Calculated properties

tetragonal Au2 Ni1 Zn1 (I-4m2) | r2SCAN+rVV10 | ΔEf -0.1 eV per atom